DFT results

monoclinic HfO2, Mg_Hf–W_Hf center, ground-state structure at each charge state q by DD-r2SCAN (remark: the supercell may bias an open shell's anisotropy; not checked against measurements) => lowest principal value of the elastic dipole (positive if it expands the crystal) (charge -2, Fermi level at the valence band top) -7.6 eV, middle principal value of the elastic dipole (positive if it expands the crystal) (charge -2, Fermi level at the valence band top) -2.3 eV, highest principal value of the elastic dipole (positive if it expands the crystal) (charge -2, Fermi level at the valence band top) 5.0 eV
Hf1 O4 Zr1 (Pc, #7), Si_Hf–W_Hf center, ordered alloy, lowest-energy configuration for each charge state by HSE06 hybrid DFT (remark: the supercell may bias an open shell's anisotropy; not checked against measurements) => transition level above the valence band top at a hydrostatic volume change of -1.5% (+2/+1) 3.318 eV, transition level above the valence band top at -1% strain under uniaxial stress along [100] (+2/+1) 3.257 eV, transition level above the valence band top at +1% strain under uniaxial stress along [100] (+2/+1) 3.309 eV
H-terminated InN(0001) apart from the reaction site, reaction OH* + H* → H2O(g) (recombinative desorption) at two neighbouring top atoms (In-OH and In-H), H coverage of 3/4 monolayer, surface supercell of 1.30 nm² by RPBE//r2SCAN+rVV10 (remark: not checked against measurements; the surface rearranged as it relaxed) => reaction energy (to the separated products) 0.67 eV
4H-SiC, C-on-Si antisite adjacent to vanadium replacing Si, ground-state structure at each charge state q by HSE06 hybrid DFT (remark: not checked against measurements) => lowest principal value of the elastic dipole (positive if it expands the crystal) (charge -1, Fermi level at the valence band top) -8.2 eV, middle principal value of the elastic dipole (positive if it expands the crystal) (charge -1, Fermi level at the valence band top) -6.5 eV, highest principal value of the elastic dipole (positive if it expands the crystal) (charge -1, Fermi level at the valence band top) -3.5 eV